{"compound": "Ag", "system": "(001) film, about 10 Å thick, with In for the outermost Ag", "method": "GGA-PBEsol", "DOS near EF (about ±0.2 eV) [states/eV per atom]": 0.413}
{"compound": "NiMg3C4", "space_group": "Immm, no. 71", "method": "GGA-PBEsol", "DOS near EF (about ±0.2 eV) [states/eV per atom]": 0.334}